Calculated properties

Pd2Al3 [P-3m1], free-standing 0.21 nm thick (11-20) film, 1 atomic layer, 300 K, current along [0001] / PBEsol on rescaled r2SCAN geometries (remark: not checked against measurements) / ballistic-limit G/W: 3.58 G₀/nm / ballistic conductance per unit cross-sectional area: 1.32 ×10¹⁵ S/m² / per-area ballistic conductance ratio (G/A)/(G/A)_bulk: 2.86 / fraction of bulk conductivity at the same constant scattering time: 2.75